| Compound | System | Method | Remark | Result |
|---|---|---|---|---|
| free-standing (112) slab of tetragonal (P42/nmc) ZrO₂ with 8 cation layers | indices defined for lattice constants 3.6, 3.6, 5.2 Å, nothing adsorbed | one-shot HSE06 on r²SCAN+rVV10 orbitals and geometries | not checked against measurements; it may have no barrier to the lower form; only metastable | surface energy (mean of both faces) 1.6 J/m²; energy relative to the bulk monoclinic (P21/c) phase 559.9 meV per cation |
| a free-standing (111) film of 3 cation layers cut from monoclinic (P21/c) HfO2 | with 4 × (O replaced by 2 F) on each face per 49 Å² cell | r²SCAN+rVV10 | not checked against measurements | surface energy (mean of both faces, relative to the crystal and free HF and H2O at 0 K) -0.7 J/m²; energy relative to the bulk monoclinic (P21/c) phase and free HF and H2O at 0 K -369.7 meV per cation; energy change from the bare film (per O replaced by 2 F, taking up HF and giving off H2O, negative if favorable) -1.847 eV; magnitude of the difference between its faces' vacuum levels 0.00 eV; change in ionisation energy from the bare film (from the bulk band edge, mean of both faces) 2.38 eV |
| freestanding Hf₀.₅Zr₀.₅O₂ membrane with (111) faces and 8 cation layers, derived from the polar oIII polymorph (Pca2_1) | 4 H₂O adsorbed per side and 1 H⁺ moved to the negative side from the positive side for every 45 Å², alternately stacked Hf and Zr planes, polar direction parallel to c | r²SCAN on r²SCAN+rVV10 geometries | not checked against measurements | surface energy (mean of both faces, relative to the crystal and free H2O at 0 K) -0.3 J/m²; energy relative to the bulk monoclinic (P21/c) phase and free H2O at 0 K -3.4 meV per cation; energy of the crystal that it was cut from relative to the bulk monoclinic (P21/c) phase 54.6 meV per cation; energy change from the bare film (per cell, taking up H2O, negative if favorable) -10.353 eV |